Task: estimate the LDA result for the point defect Zr_Y in rhombohedral YAu4Zn3 [R-3m, rhombohedral] (site fraction 1/4).
Answer: density of states within about 0.4 eV of the Fermi level 0.377 states/eV per atom

Q: What does PBEsol give for orthorhombic Cu3SbTe4 [Fmm2, orthorhombic]?
A: The density of states within about 0.4 eV of the Fermi level is 0.391 states/eV per atom.

Task: estimate the SG4 result for the point defect Zr_Ga in MAX-phase V2GaC (site fraction 1/8).
Answer: density of states within about 0.4 eV of the Fermi level 0.605 states/eV per atom

Q: What does rVV10 give for the point defect Se_S (site 4 of 7) in trigonal Hf3ZrS7Te [P3m1, trigonal] (site fraction 1/28)?
A: The density of states within about 0.4 eV of the Fermi level is 0.195 states/eV per atom.

Q: What does MS-PBEl give for Ti substituting for Sc in Sc2Ni3Zn [P63/mmc] (1 in 12)?
A: The density of states within about 0.4 eV of the Fermi level is 0.648 states/eV per atom.

Task: estimate the vdW-DF-C09 result for the point defect Bi_Se (site 3 of 4) in hexagonal TaMo3Se8 [P-6m2, hexagonal] (dopant: Bi, 12.5%).
Answer: density of states within about 0.4 eV of the Fermi level 0.351 states/eV per atom

Q: What does rMS-RPBEl give for As substituting for N in Co3N [P6322] (25% As)?
A: The density of states within about 0.4 eV of the Fermi level is 0.884 states/eV per atom, the spin polarisation near the Fermi level is -44.65 %, the net spin moment of the cell is 13.53 μB and the largest spin moment on one atom is 1.696 μB.

Task: estimate the r2SCAN result for La3RhPt2In3 [P31m].
Answer: density of states within about 0.4 eV of the Fermi level 0.678 states/eV per atom

Q: What does AM05 give for NaBi2 [Fd-3m] (remark: doubtful)?
A: The density of states within about 0.4 eV of the Fermi level is 0.549 states/eV per atom.

Task: estimate the r²SCAN+rVV10 result for a neutral Zn-on-Rh antisite in RhNiZn2 [P4/mmm] (32-atom cell).
Answer: density of states within about 0.4 eV of the Fermi level 0.308 states/eV per atom

Task: estimate the rSCAN result for cubic NbV4In [F-43m, cubic].
Answer: density of states within about 0.4 eV of the Fermi level 1.157 states/eV per atom

Q: What does r²SCAN+SOC give for the neutral point defect V_Si in tetragonal ScZrSi [P4/nmm, tetragonal] (24 atoms per supercell)?
A: The density of states within about 0.4 eV of the Fermi level is 0.788 states/eV per atom.

Task: estimate the BEEF-vdW result for the point defect P_B in AlB2-type chromium diboride (dopant: P, 6.25%).
Answer: density of states within about 0.4 eV of the Fermi level 0.605 states/eV per atom, spin polarisation near the Fermi level 44.04 %, net spin moment of the cell 14.77 μB and largest spin moment on one atom 1.861 μB

Q: What does PBEsol give for a neutral Co-on-Hf antisite (12-fold site) in Hf3Co4Ge4 [Immm] (33-atom cell)?
A: The density of states within about 0.4 eV of the Fermi level is 0.780 states/eV per atom, the spin polarisation near the Fermi level is -3.74 %, the net spin moment of the cell is 1.284 μB and the largest spin moment on one atom is 0.946 μB.

Task: estimate the PBEsol result for tetragonal Ta4W5Mo [P4/mmm, tetragonal].
Answer: density of states within about 0.4 eV of the Fermi level 0.570 states/eV per atom

Q: What does HISS give for orthorhombic Ta6Mo5Co [Immm, orthorhombic]?
A: The density of states within about 0.4 eV of the Fermi level is 0.462 states/eV per atom.

Q: What does r2SCAN give for monoclinic Ge2C [P21, monoclinic]?
A: The density of states within about 0.4 eV of the Fermi level is 0.093 states/eV per atom.

Q: What does mBEEF give for Zn substituting for Co in Co2Al3 [I4/mmm] (1 in 10)?
A: The density of states within about 0.4 eV of the Fermi level is 0.249 states/eV per atom, the spin polarisation near the Fermi level is 11.28 %, the net spin moment of the cell is 6.207 μB and the largest spin moment on one atom is 0.943 μB.

Q: What does r2SCAN give for the neutral point defect V_N (site 2 of 3) in tetragonal HfTi5C3N3 [P4mm, tetragonal] (48 atoms per supercell)?
A: The density of states within about 0.4 eV of the Fermi level is 0.305 states/eV per atom.

Q: What does HSEsol give for tetragonal Pd2Ni2AsP [P4mm, tetragonal]?
A: The density of states within about 0.4 eV of the Fermi level is 0.453 states/eV per atom.

Q: What does HSE06+D3(BJ) give for trigonal NbWS3Se [P3m1, trigonal]?
A: The density of states within about 0.4 eV of the Fermi level is 0.306 states/eV per atom.

Q: What does HSE06 give for trigonal Pd3PtP2Te6 [P-3m1, trigonal]?
A: The density of states within about 0.4 eV of the Fermi level is 0.304 states/eV per atom.

Q: What does r2SCAN give for the point defect Zn_Fe in tetragonal Fe2TlSe2 [I4/mmm, tetragonal] (site fraction 1/10) (remark: doubtful: the cells may differ in a second way, such as a distortion that only some of them made, so their differences needn't come from the stated change)?
A: The density of states within about 0.4 eV of the Fermi level is 0.269 states/eV per atom and the spin polarisation near the Fermi level is -96.99 %.

Q: What does HSE06 give for the neutral point defect Sn_Pd (site 1 of 3) in orthorhombic Pd4NiCuSn2 [Pmmm, orthorhombic] (32 atoms per supercell)?
A: The density of states within about 0.4 eV of the Fermi level is 0.372 states/eV per atom.

Task: estimate the PBEsol result for a neutral Mg-on-Sr antisite (8-fold site) in Sr4Mg3Al [P4/mmm] (32-atom cell).
Answer: density of states within about 0.4 eV of the Fermi level 0.791 states/eV per atom

Task: estimate the PBEsol result for the point defect Zr_Sn in NiAs-type IrSn [P63/mmc, hexagonal] (dopant: Zr, 4.17%).
Answer: density of states within about 0.4 eV of the Fermi level 0.448 states/eV per atom

Q: What does r²SCAN+D4 give for Cd substituting for Al (5-fold site) in BaAl4 [I4/mmm] (under -1.5% of biaxial strain in the (001) plane, 1 in 20)?
A: The density of states within about 0.4 eV of the Fermi level is 0.243 states/eV per atom.

Q: What does r²SCAN+SOC give for Mg substituting for Bi (site 2 of 4) in SrLa2Bi9 [P4/mmm] (1 in 18)?
A: The density of states within about 0.4 eV of the Fermi level is 0.570 states/eV per atom.

Q: What does HSE06 give for rhombohedral Ti2Se3 [R-3, rhombohedral]?
A: The density of states within about 0.4 eV of the Fermi level is 0.416 states/eV per atom.

Q: What does r2SCAN give for the point defect F_N (site 2 of 2) in rhombohedral Al8C3N4 [R-3m, rhombohedral] (site fraction 1/12)?
A: The density of states within about 0.4 eV of the Fermi level is 0.079 states/eV per atom.

Task: estimate the HSE06 result for the point defect Sr_Ba (site 2 of 2) in trigonal Ba3ScZr2O9 [P-3m1, trigonal] (site fraction 1/6).
Answer: density of states within about 0.4 eV of the Fermi level 0.472 states/eV per atom

Q: What does LDA give for rhombohedral Sc4Pd2AgGa [R-3m, rhombohedral]?
A: The density of states within about 0.4 eV of the Fermi level is 0.796 states/eV per atom.